DFT results

* Li<sub>2</sub>SrPbV<sub>2</sub>O<sub>8</sub> in #81: r2SCAN high-frequency dielectric constant ε<sub>∞</sub> (r2SCAN) 3.82